Simulation summary

According to PBE, Sn4S3O5 (P1) has a mixing energy relative to SnO2 and SnS2 in the Pbcn structure of 163.8 meV per atom.